Computed values

Cu4Zn3 (space group R-3), aluminum-on-zinc substitution (AlZn), 16.7% Al doping; PBEsol; density of states within about 0.4 eV of the Fermi level 0.253 states/eV per atom
A15 V3Au (space group Pm-3n), Mg substituting for Au, 1 in 8; MS1; density of states within about 0.4 eV of the Fermi level 1.206 states/eV per atom
AgNiTe2 (space group R-3m); r2SCAN+rVV10; density of states within about 0.4 eV of the Fermi level 0.527 states/eV per atom
HfSnSe2Te2 (space group P3m1), antimony-on-tellurium substitution (SbTe) (next to 3 Hf), substitution level 1/8; LDA; density of states within about 0.4 eV of the Fermi level 0.373 states/eV per atom
Sb4Se3 (space group R-3m); MVS; density of states within about 0.4 eV of the Fermi level 0.081 states/eV per atom
MgTaNi2 (space group P4/mmm), Nb substituting for Ta, 1 in 8; HSE12; density of states within about 0.4 eV of the Fermi level 0.301 states/eV per atom
ordered ScSe0.5S0.5 (space group P63/mmc), neutral selenium vacancy (VSe), cell size N_atoms = 32; PBEsol (remark: doubtful: the average over energy may be far from the value at the Fermi level itself, and can even change the other way); density of states within about 0.4 eV of the Fermi level 0.424 states/eV per atom
La2Rh4AgAs3 (space group P-4m2), neutral Rh vacancy (site 2 of 3), 30-atom cell; HSE06; density of states within about 0.4 eV of the Fermi level 0.390 states/eV per atom
NbSn2S6 (space group C2/m), lead-on-tin substitution (PbSn), substitution level 1/12; r2SCAN (remark: doubtful: the cells may differ in a second way, such as a distortion that only some of them made, so their differences needn't come from the stated change); density of states within about 0.4 eV of the Fermi level 0.236 states/eV per atom
Pt7Cu (space group Fm-3m), silver-on-platinum substitution (AgPt) (next to 12 Pt), substitution level 1/28; r2SCAN; density of states within about 0.4 eV of the Fermi level 1.079 states/eV per atom
ZrTi2SnSe8 (space group C2/m), neutral selenium vacancy (VSe) (next to 1 Sn, 1 Ti and 1 Zr), cell size N_atoms = 36; rVV10; density of states within about 0.4 eV of the Fermi level 0.250 states/eV per atom
Ca2Pt3Sn (space group R-3m), Au substituting for Pt, 1 in 12; r2SCAN; density of states within about 0.4 eV of the Fermi level 0.421 states/eV per atom
xifengite (Fe5Si3), indium-on-iron substitution (InFe) (15-fold site), substitution level 1/20; r2SCAN+rVV10; density of states within about 0.4 eV of the Fermi level 0.607 states/eV per atom; spin polarisation near the Fermi level -54.71 %; largest spin moment on one atom 2.327 μB
Ti5Te8 (space group C2/m), neutral tellurium vacancy (VTe) (site 2 of 3), cell size N_atoms = 26; HSE12s; density of states within about 0.4 eV of the Fermi level 0.428 states/eV per atom
Ti2Cu (space group Fmmm); optB88-vdW; density of states within about 0.4 eV of the Fermi level 0.835 states/eV per atom
Ti2TaMoS8 (space group Imm2); TM; density of states within about 0.4 eV of the Fermi level 0.426 states/eV per atom